Crystal; Symmetry; System; Method; Remark; Result
2H-MoS2; P63/mmc; Y substituting for Mo, 1 in 8; DFT (LDA); doubtful: the moment doesn't fit the electron count, so bands are partly filled on this k-mesh; "net magnetic moment of the simulation cell (spin only) 1.825 μB; largest local magnetic moment (spin contribution) 0.361 μB"
Hf3ZrS2Se6; P3m1, #156; Br at the S position (site 1 of 2), 1 in 8; r2SCAN+D3(BJ); doubtful: the moment doesn't fit the electron count, so bands are partly filled on this k-mesh; "net magnetic moment of the simulation cell (spin only) 0.531 μB; largest local magnetic moment (spin contribution) 0.088 μB"
Pb4F7I; Cmcm, #63; neutral vacant Pb site (4-fold site), 24-atom cell; optB88-vdW; doubtful: the moment doesn't fit the electron count, so bands are partly filled on this k-mesh; "net magnetic moment of the simulation cell (spin only) 1.406 μB; largest local magnetic moment (spin contribution) 0.540 μB"
indium antimonide; -; Mo at the In position, 1 in 16; DFT-r2SCAN; -; "net magnetic moment of the simulation cell (spin only) 1.074 μB; largest local magnetic moment (spin contribution) 0.843 μB"
clinopyroxene MgGeO3; C2/c; P substituting for O (site 2 of 3), 1 in 24; SCAN; -; "net magnetic moment of the simulation cell (spin only) 1 μB; largest local magnetic moment (spin contribution) 0.356 μB"
Ba2TlPCl2; P-6m2, #187; neutral Tl on the Ba site, 24-atom cell; DFT (LDA); -; "net magnetic moment of the simulation cell (spin only) 0.967 μB; largest local magnetic moment (spin contribution) 0.060 μB"
SrV3O7; Pmmn; Cl substituting for O (2-fold site), 7.14% Cl; MVS; -; "net magnetic moment of the simulation cell (spin only) 7.004 μB; largest local magnetic moment (spin contribution) 1.787 μB"
YLuO3; R-3, #148; Ti at the Y position, 1 in 6; DFT-PBEsol; -; "net magnetic moment of the simulation cell (spin only) 1 μB; largest local magnetic moment (spin contribution) 0.658 μB"
BeV2O6; C2; neutral Be interstitial, 36-atom cell; r2SCAN+D3(BJ)-ATM; -; net magnetic moment of the simulation cell (spin only) 2 μB
Ga3Al4N7; C2/m, #12; Hg at the Al position (site 2 of 2), 1 in 16; DFT (LDA); doubtful: the moment doesn't fit the electron count, so bands are partly filled on this k-mesh; "net magnetic moment of the simulation cell (spin only) 0.823 μB; largest local magnetic moment (spin contribution) 0.125 μB"
Sr2SnO4; Cmce; V substituting for Sn, 1 in 4; TASK; -; "net magnetic moment of the simulation cell (spin only) 1 μB; largest local magnetic moment (spin contribution) 1.067 μB"
B3 magnesium telluride; -; Br at the Te position, 1 in 27; DFT-PBEsol; doubtful: the moment doesn't fit the electron count, so bands are partly filled on this k-mesh; "net magnetic moment of the simulation cell (spin only) 0.725 μB; largest local magnetic moment (spin contribution) 0.011 μB"
hexagonal perovskite Ba5Ta4O15; -; Mn at the Ta position (3-fold site), 1 in 4; DFT-r2SCAN; -; "net magnetic moment of the simulation cell (spin only) 2 μB; largest local magnetic moment (spin contribution) 1.812 μB"
TaTe2H; R3m, #160; neutral vacant H site, 28-atom cell; r2SCAN+D3(BJ); -; "net magnetic moment of the simulation cell (spin only) 1 μB; largest local magnetic moment (spin contribution) 0.121 μB"
V5S8; C2/m; Mg substituting for V (site 1 of 3), 1 in 10; DFT-HSE06; doubtful; "net magnetic moment of the simulation cell (spin only) 5.016 μB; largest local magnetic moment (spin contribution) 1.847 μB"
LiH3Se2O6; P1, #1; neutral vacant H site (site 2 of 3), 72-atom cell; DFT-PBEsol; doubtful: it relaxed to a cell whose proportions differ from the given one's by over 8%; "net magnetic moment of the simulation cell (spin only) 1 μB; largest local magnetic moment (spin contribution) 0.276 μB"